First-principles data

atomic N adsorbed on AlN(0001), with NH2 on three in four of the top Al atoms and NH3 on the rest, coverage 1.00 per nm², reacted: N2H2 (with NH2 from the surface, on Al) by r²SCAN+rVV10 (remark: not checked against measurements; the slab has an unscreened polarization field; other products may be lower) -> reactive adsorption energy from the gas (negative if exothermic) -2.41 eV